DFT results

HSE06 at r2SCAN's lattice run on 4H-silicon carbide, complex of O substituting for C and P substituting for Si, 4H polytype, charge +2, Cs symmetry, local vibrational mode: the only one, mostly of atoms other than the defect's P and O, in a phonon gap (remark: its lab check passed, but had no case like this) finished: harmonic wavenumber = 725 cm-1
r2SCAN+rVV10 run on Si(100)-p(2×2) (clean, buckled dimers), gain peak (mostly the antisymmetric N-C stretch of CH3 bonded to N; the higher in wavenumber of 2 such) in the infrared difference spectrum (after less before, reacting groups only, field normal to the surface, 20 cm-1 line width) of the step HfCp(NMe2)3 → Hf(C5H5)(NMe2)2* + NMe2*, supercell cross-section 1.2 nm² (remark: the product may have lower forms) finished: harmonic wavenumber = 1180 cm-1
r2SCAN+rVV10 run on α-cristobalite SiO2(101) surface with 4.9 single silanol groups per nm², band of the Si-O stretch of OH bonded to Si (mixed with the bend of OH bonded to Si; motion of the slab's own bonds; one mode per cell) at the reacting site after the step O-HfCl3* + H → O-HfCl2* + HCl (earlier: HfCl4 binds at O-H and loses Cl as HCl), supercell cross-section 1.6 nm² (remark: such values missed their lab check in r2SCAN+rVV10; the product may have lower forms; less sure, as it couples to atoms that were held) finished: harmonic wavenumber = 885 cm-1, harmonic wavenumber with D in place of H = 897 cm-1
rev-vdW-DF2 run on β-Si3N4(0001) surface terminated with 6.0 NH2 and 6.0 NH per nm², band of the N-H stretch of hydrogen-bonded NH bonded to two Si (the lower in wavenumber of 2 such; one mode per cell) at the reacting site after the step N-H* + SiHCl3 → N-SiHCl2* + HCl, supercell cross-section 1.5 nm² (remark: such values missed their lab check in r2SCAN+rVV10; the product may have lower forms) finished: harmonic wavenumber = 3089 cm-1
RPBE at r2SCAN's lattice run on polar orthorhombic hafnium oxide [Pca21], complex of Si substituting for Hf and Sr substituting for Hf, charge -2, C1 symmetry, local vibrational mode: the 2nd highest of 3 (remark: its lab check passed, but had no case like this) finished: harmonic wavenumber = 802 cm-1
DFT (r2SCAN) run on zinc-blende GaAs [F-43m], Ga on As's site next to interstitial Li, charge 0, Cs but nearly C3v symmetry, local vibrational mode: the 3rd highest of 4 (remark: a nearby empty level may soften the modes too much) finished: harmonic wavenumber = 360 cm-1, harmonic wavenumber (64-site cell, one k-point) = 376 cm-1, harmonic wavenumber (⁶Li in place of ⁷Li at the defect's Li) = 385 cm-1
rev-vdW-DF2 run on amorphous InGaZnO4 with a surface OH density of 6.9 nm⁻², band of the scissor of SiH2 bonded to two O (one mode per cell) at the reacting site after the step O-SiH2(NHtBu)* + H2O → O-SiH2(OH)* + tBuNH2 (earlier: SiH2(NHtBu)2 binds at O-H and loses NHtBu as tBuNH2), supercell cross-section 1.2 nm² (remark: such values missed their lab check in r2SCAN+rVV10; one small patch, and a learned potential made the glass; the product may have lower forms) finished: harmonic wavenumber = 935 cm-1
DFT (PBEsol) run on bare W(110) surface, band of the C-H stretch of CH3 bonded to N (the higher in wavenumber of 2 such; 2 modes per cell) at the reacting site after the step SiMe3(NMe2) → SiMe3* + NMe2*, supercell cross-section 1.1 nm² (remark: such values missed their lab check in r2SCAN+rVV10; the product may have lower forms) finished: harmonic wavenumber (intensity-weighted mean) = 2902 cm-1
HSE06 at r2SCAN's lattice run on monoclinic gallium oxide, complex of Mg substituting for Ga and Si substituting for Ga, charge 0, at a 6-fold site of Ga and a 4-fold site of Ga, C1 symmetry, local vibrational mode: the 3rd highest of 4, mainly a stretch of O-Si (remark: its lab check passed, but had no case like this) finished: harmonic wavenumber = 868 cm-1
DFT (r2SCAN) run on gallium nitride, complex of Ca substituting for Ga and an interstitial Be atom, charge +1, C1 but nearly Cs symmetry, local vibrational mode: the 2nd highest of 9 found about its light atoms (remark: further local modes may be missing) finished: harmonic wavenumber = 825 cm-1
HSE06 at r2SCAN's lattice run on hexagonal lanthanum oxide, complex of F substituting for O and N substituting for O, charge 0, at a 6-fold site of O and a 4-fold site of O, Cs symmetry, local vibrational mode: the only one (remark: its lab check passed, but had no case like this; may lie within the host's longitudinal optical band) finished: harmonic wavenumber = 574 cm-1
hybrid DFT (HSE06) run on 2H-WSe2 [P63/mmc], N on Se's site, 2H polytype, at the measured lattice, charge 0, C3v symmetry, local vibrational mode: the 3rd highest of 3, mostly of atoms other than the defect's N, in a phonon gap (remark: its lab check passed, but had no case like this) finished: harmonic wavenumber = 162 cm-1